r2SCAN predicts that an In atom (neighbours O at 2.09, 2.14, 2.17, 2.20 and 2.39 Å; nearest metal Ga at 3.08 Å; 3.12 Å from the defect) at interstitial H (charge +1; as a hydroxyl; nearest metals Ga at 2.5 Å, Ga at 2.5 Å, In at 2.6 Å, Ga at 2.7 Å and In at 3.1 Å) in amorphous In-Ga-Zn-O (In:Ga:Zn = 2:2:1) (remark: such values missed their lab check, which had only other elements; a learned potential made the glass) has a ¹¹⁵In quadrupolar coupling constant C_Q of 270 MHz and an EFG tensor asymmetry of 0.55.

r²SCAN+rVV10//rev-vdW-DF2 gives MoCp2Cl2 adsorbed on Mo(110) (remark: the same calculation in rev-vdW-DF2 missed its lab check on binding energies; some starts fell apart, so it may be short-lived) a ΔG of adsorption at 200 °C and a pressure of 10 Pa, harmonic adsorbate model of -2.42 eV, a ΔG of adsorption at 300 °C and a pressure of 10 Pa, harmonic adsorbate model of -2.13 eV and a ΔG of adsorption at 400 °C and a pressure of 10 Pa, harmonic adsorbate model of -1.85 eV.

ωB97X-D3(BJ) gives the gas-phase reaction CoCp(CO) + Si(OH)(OSiH3)3 → CoH(OSi(OSiH3)3)Cp(CO) (second reactant: a molecular model of a lone silanol; surface modeled: silica) an activation entropy at 298 K and 1 bar relative to the separated reactants on the singlet surface of -233.6 J/(mol K) and a ZPE contribution to ΔH‡ relative to the separated reactants on the singlet surface of -1.3 kJ mol⁻¹.

optB88-vdW//rev-vdW-DF2 gives SiCl2CH3(a) → CH3(a) + SiCl2(a) at the Si-terminated WSi2(112) surface, tetragonal polymorph (remark: the same calculation in rev-vdW-DF2 missed its lab check; only an estimate, as no saddle converged) an ETS − EIS, with the adsorbed reactant as initial state of 1.14 eV.

rev-vdW-DF2 predicts that cyclo[CH2CH2CH2CH2CH]* → cyclo[CH2CH2CH2CHCH]* + H* on the Al-terminated (100) surface of RuAl (remark: this method missed its lab check) has an ETS − EIS, with the adsorbed reactant as initial state of 1.05 eV.

rev-vdW-DF2 predicts that a parallel bilayer of SnS2 on H-MoTe2 in AbA BcA stacking (sites lettered from the bottom, anions in capitals, strained to a common lattice) (remark: not checked against measurements) has a VBM relative to the vacuum level above of -5.510 eV and a conduction band minimum relative to the top vacuum level of -5.261 eV.

rev-vdW-DF2//r²SCAN+rVV10 predicts that the etch step (*N)2(*NH)Si(NH2) + HF(g) → (*N)2SiF(NH2)···*NH2 (HF adding across the Si-N back bond (to *NH), with a neighbouring group of the surface as the proton's relay) on amorphous Si3N4 slab bearing 4.3 NH2 and 4.3 NH per square nanometer of surface (at the Si that starts bonded to N at 1.71, N at 1.71, N at 1.81 and N at 1.85 Å, 1.16 nm² cell) (remark: not checked against measurements; one patch of a glass that a learned potential made; one site of one small amorphous model; the surface is metastable, as it has a lower form) has an energy change on adsorption of the intact reactant (negative if bound) of -0.84 eV.

CCSD(T)//ωB97X-D3(BJ) predicts that the gas-phase dissociation Y(vinyl)Cl2 → YCl2 + C2H3 (remark: not checked against measurements) has a BDE(0 K) of 3.53 eV.